First-principles data

Formula & System & Theory & Remark & Site-averaged oxygen K-edge X-ray absorption centroid shift (3 sites bonded to 2 indium and 1 gallium atoms, each referenced to the same atom without the defect) [eV] & Site-averaged oxygen K-edge X-ray absorption centroid shift (4 sites bonded to 2 indium and 1 zinc atoms, each referenced to the same atom without the defect) [eV] & Averaged shift in the mean absorption energy of the O K edge relative to the same atom without the defect, 4 sites bonded to 3 In [eV] & Site-averaged oxygen K-edge X-ray absorption centroid shift (5 sites bonded to 1 indium and 1 gallium atoms, each referenced to the same atom without the defect) [eV] & Averaged shift in the mean absorption energy of the O K edge relative to the same atom without the defect, 4 sites bonded to 1 In, 1 Ga and 1 Zn [eV] & Site-averaged oxygen K-edge X-ray absorption centroid shift (3 sites bonded to 1 indium and 1 zinc atoms, each referenced to the same atom without the defect) [eV] \\
\hline
amorphous oxide with a metal composition of In:Ga:Zn = 2:2:1 & hydroxyl's O at interstitial H (charge +1) & r2SCAN with a full core hole & such values missed their lab check; a learned potential made the glass; some sites include a lasting rearrangement of the glass & 0.82 & 0.96 & 1.06 & 1.06 & 0.81 & 0.82 \\